{"formula": "CsGaP2", "sg": "No. 14", "xc": "derived from AMSET without the carriers' screening of phonons (r2SCAN's bands fitted to HSE06's, with spin-orbit coupling), and from the phonons' Boltzmann equation (r2SCAN)", "figure of merit zT at 900 K and optimal hole doping, with κ_l scaled from its 300 K value": 1.07}
{"formula": "Bi2SeS2", "sg": "No. 166", "case": "temperature: 300", "xc": "derived from AMSET without the carriers' screening of phonons (r2SCAN's bands fitted to HSE06's, with spin-orbit coupling), and from the phonons' Boltzmann equation (r2SCAN+rVV10)", "figure of merit zT at 900 K and optimal hole doping, with κ_l scaled from its 300 K value": 1.10}
{"formula": "TlCu3S2", "sg": "P-3m1", "case": "temperature: 900, bands: hse06, carriers: holes, doping: 19", "xc": "derived from AMSET without the carriers' screening of phonons (r2SCAN's bands fitted to HSE06's, with spin-orbit coupling), and from the phonons' Boltzmann equation (r2SCAN)", "figure of merit zT at 900 K and optimal hole doping, with κ_l scaled from its 300 K value": 1.63}
{"formula": "Na3HTe", "sg": "No. 62", "xc": "derived from AMSET without the carriers' screening of phonons (r2SCAN's bands fitted to HSE06's, with spin-orbit coupling), and from the phonons' Boltzmann equation (r2SCAN)", "figure of merit zT at 900 K and optimal hole doping, with κ_l scaled from its 300 K value": 0.28}
{"formula": "ZrAuIn", "sg": "No. 216", "case": "temperature: 300", "xc": "derived from AMSET without the carriers' screening of phonons (r2SCAN's bands fitted to HSE06's, with spin-orbit coupling), and from the phonons' Boltzmann equation (r2SCAN)", "figure of merit zT at 900 K and optimal hole doping, with κ_l scaled from its 300 K value": 1.06}
{"formula": "Ag2CdGeS4", "sg": "No. 33", "xc": "derived from AMSET without the carriers' screening of phonons (r2SCAN's bands fitted to HSE06's, with spin-orbit coupling), and from the phonons' Boltzmann equation (r2SCAN)", "figure of merit zT at 900 K and optimal hole doping, with κ_l scaled from its 300 K value": 1.07}
{"formula": "Ga2Se5", "sg": "I4/m", "case": "temperature: 300", "xc": "derived from AMSET without the carriers' screening of phonons (r2SCAN's bands fitted to HSE06's, with spin-orbit coupling), and from the phonons' Boltzmann equation (r2SCAN)", "figure of merit zT at 900 K and optimal hole doping, with κ_l scaled from its 300 K value": 0.95}
{"formula": "ZnAs", "sg": "Pbca", "case": "temperature: 900, bands: hse06, carriers: holes, doping: 19", "xc": "derived from AMSET without the carriers' screening of phonons (r2SCAN's bands fitted to HSE06's, with spin-orbit coupling), and from the phonons' Boltzmann equation (r2SCAN)", "figure of merit zT at 900 K and optimal hole doping, with κ_l scaled from its 300 K value": 1.30}